Calculated properties

Calculations on perovskite SrTiO3 with 4 Ba for Sr in 8 formula units (one quasi-random cell, (001) film at -3% biaxial strain, space group P42mc) with r²SCAN+rVV10 (remark: not checked against measurements; for one orientation of the dopants) yield a maximum atomic displacement of O relative to its ideal position of 0.10 Å.

With r²SCAN+rVV10, we obtain for perovskite SrTiO3 with 1 Hf for Ti in 4 formula units ((110) film at +2% biaxial strain, space group P1) (remark: not checked against measurements; for one orientation of the dopants) a maximum atomic displacement of O relative to its ideal position of 0.36 Å.

Calculations on a perovskite cell of 8 SrTiO₃ units with 1 of its titanium atoms replaced by zirconium (stress-free, space group R3) with r²SCAN+rVV10 (remark: not checked against measurements) yield a maximum atomic displacement of O relative to its ideal position of 0.30 Å.

With r²SCAN+rVV10, we obtain for anatase TiO₂ co-doped with 1 Mg and 1 W on Ti sites per 8 formula units (lowest-energy configuration in the search, zero-stress geometry, symmetry P4̄2m) (remark: not checked against measurements) a maximum atomic displacement of O relative to its ideal position of 0.09 Å.

With r²SCAN+rVV10, we obtain for a perovskite cell of 8 SrTiO₃ units with 4 of its strontium atoms replaced by barium (one quasi-random cell, (001) film clamped to the lattice of SrMoO3, space group Cc) (remark: not checked against measurements; for one orientation of the dopants) a maximum atomic displacement of O relative to its ideal position of 0.06 Å.

Calculations on perovskite SrHfO3 with 2 Al for Hf and 1 O vacancy in 8 formula units (lowest arrangement found, stress-free, space group Amm2) with r²SCAN+rVV10 (remark: not checked against measurements) yield a maximum atomic displacement of O relative to its ideal position of 0.55 Å.

With r²SCAN+rVV10, we obtain for a Ruddlesden-Popper Sr₃Ti₂O₇ supercell (2 f.u.) in which Ba replaces 4 of the Sr atoms (lowest arrangement found, stress-free, space group Fmm2) (remark: not checked against measurements) a maximum atomic displacement of O relative to its ideal position of 0.12 Å.

With r²SCAN+rVV10, we obtain for a coherent, periodic (110) multilayer of perovskite-phase SrTiO₃ and SrHfO₃ (bilayer period of 1 + 1 cation planes, mechanically free, symmetry P21) (remark: not checked against measurements) a maximum atomic displacement of O relative to its ideal position of 0.33 Å.

With r²SCAN+rVV10, we obtain for perovskite CaTiO3 with 2 La for Ca and 1 Ca vacancy in 8 formula units (lowest arrangement found, stress-free, space group Pmm2) (remark: not checked against measurements) a maximum atomic displacement of O relative to its ideal position of 0.44 Å.

Calculations on a perovskite cell of 8 SrTiO₃ units with 1 of its strontium atoms replaced by barium (unstressed R3m structure) with r²SCAN+rVV10 (remark: not checked against measurements) yield a maximum atomic displacement of O relative to its ideal position of 0.04 Å.

With r²SCAN+rVV10, we obtain for a perovskite cell of 4 SrTiO₃ units with 1 of its strontium atoms replaced by barium ((001) film clamped to the lattice of SrMoO3, space group Pmm2) (remark: not checked against measurements; for one orientation of the dopants) a maximum atomic displacement of O relative to its ideal position of 0.04 Å.

Calculations on a perovskite cell of 4 SrTiO₃ units with 1 of its titanium atoms replaced by zirconium (coherent (001) epilayer on SrMoO₃ substrate, SG P1) with r²SCAN+rVV10 (remark: not checked against measurements; for one orientation of the dopants) yield a maximum atomic displacement of O relative to its ideal position of 0.36 Å.

Calculations on perovskite SrTiO3 with 5 Zr for Ti in 8 formula units (one quasi-random cell, stress-free, space group P1) with r²SCAN+rVV10 (remark: not checked against measurements) yield a maximum atomic displacement of O relative to its ideal position of 0.54 Å.

With r²SCAN+rVV10, we obtain for a Ruddlesden-Popper Sr₃Ti₂O₇ supercell (2 f.u.) in which Ba replaces 1 of the Sr atoms (stress-free, space group Cmmm) (remark: not checked against measurements) a maximum atomic displacement of O relative to its ideal position of 0.06 Å.

Calculations on anatase TiO₂ co-doped with 1 Mg and 2 Ta on Ti sites per 8 formula units (lowest-energy configuration found, relaxed to zero stress, space group Cm) with r²SCAN+rVV10 (remark: not checked against measurements) yield a maximum atomic displacement of O relative to its ideal position of 0.15 Å.

Calculations on a perovskite cell of 8 SrTiO₃ units with 5 of its titanium atoms replaced by tin (single SQS, zero stress, space group P1) with r²SCAN+rVV10 (remark: not checked against measurements; its symmetry isn't settled) yield a maximum atomic displacement of O relative to its ideal position of 0.47 Å.

With r²SCAN+rVV10, we obtain for TiO₂ in the rutile structure with Ti partially replaced by Mg and Ta (2 and 4, respectively, in 12 formula units) (lowest arrangement found, stress-free, space group Cmmm) (remark: not checked against measurements) a maximum atomic displacement of O relative to its ideal position of 0.10 Å.

With r²SCAN+rVV10, we obtain for TiO₂ in the rutile structure with Ti partially replaced by Al and Mo (2 and 1, respectively, in 8 formula units) (most stable arrangement identified, unstressed, Imm2 (No. 44)) (remark: not checked against measurements) a maximum atomic displacement of O relative to its ideal position of 0.08 Å.

With r²SCAN+rVV10, we obtain for anatase TiO₂ co-doped with 1 Zn and 2 Ta on Ti sites per 8 formula units (lowest-energy configuration found, relaxed to zero stress, space group Cm) (remark: not checked against measurements) a maximum atomic displacement of O relative to its ideal position of 0.21 Å.

Calculations on a perovskite cell of 8 SrTiO₃ units with 4 of its strontium atoms replaced by calcium (one quasi-random cell, (001) film at +1% biaxial strain, space group Pm) with r²SCAN+rVV10 (remark: not checked against measurements; for one orientation of the dopants) yield a maximum atomic displacement of O relative to its ideal position of 0.41 Å.

Calculations on a perovskite cell of 8 CaTiO₃ units with 5 of its titanium atoms replaced by zirconium (single SQS, zero stress, space group P1) with r²SCAN+rVV10 (remark: not checked against measurements) yield a maximum atomic displacement of O relative to its ideal position of 0.70 Å.

With r²SCAN+rVV10, we obtain for perovskite SrTiO3 with 2 Ba for Sr in 8 formula units (one quasi-random cell, stress-free, space group Cm) (remark: not checked against measurements) a maximum atomic displacement of O relative to its ideal position of 0.06 Å.

Calculations on TiO₂ in the rutile structure with Ti partially replaced by Bi and Ta (1 and 1, respectively, in 8 formula units) (lowest-energy configuration found, relaxed to zero stress, space group Cm) with r²SCAN+rVV10 (remark: not checked against measurements) yield a maximum atomic displacement of O relative to its ideal position of 0.33 Å.

Calculations on TiO₂ in the rutile structure with Ti partially replaced by Zn and Ta (2 and 4, respectively, in 12 formula units) (lowest arrangement found, stress-free, space group Cmm2) with r²SCAN+rVV10 (remark: not checked against measurements) yield a maximum atomic displacement of O relative to its ideal position of 0.14 Å.